Simulation summary

1. Y₂Rh₄Ga₃ [Cmce]: r²SCAN N(E_F) 0.33 per eV per atom
2. La5MgZn4 [P4/mmm]: r²SCAN N(E_F) 0.96 per eV per atom
3. Sr₂Au₄Sn₃Sb [P4̄m2]: r²SCAN N(E_F) 0.38 per eV per atom
4. BaTi₄S₈ [R3̄m]: r²SCAN N(E_F) 0.46 per eV per atom
5. LaYAl₃ [Cmcm]: r²SCAN N(E_F) 0.53 per eV per atom
6. Nb₂Rh₃Pt₃ [Pmmm]: r²SCAN N(E_F) 0.50 per eV per atom
7. Cu2IrIn [P4/mmm]: r²SCAN N(E_F) 0.28 per eV per atom
8. CaIr₂Zn₅ [Immm]: r²SCAN N(E_F) 0.33 per eV per atom
9. RhIr4 [R-3m]: r²SCAN N(E_F) 1.01 per eV per atom
10. SrRu₂Sn₃ [Cmcm]: r²SCAN N(E_F) 0.56 per eV per atom
11. Ti₃Al₄C₆ [R3̄m]: r²SCAN N(E_F) 0.16 per eV per atom
12. CrTaTe₄ [C2/m]: r2SCAN+rVV10 N(E_F) 0.13 per eV per atom
13. LaNi₃B [Imma]: r²SCAN N(E_F) 0.52 per eV per atom
14. LaZn₂ [Imma]: r²SCAN N(E_F) 0.87 per eV per atom
15. Au2InTe3 [Cc]: r2SCAN+rVV10 N(E_F) 0.38 per eV per atom
16. La₆CoAu₂ [P2₁/c]: r²SCAN N(E_F) 0.90 per eV per atom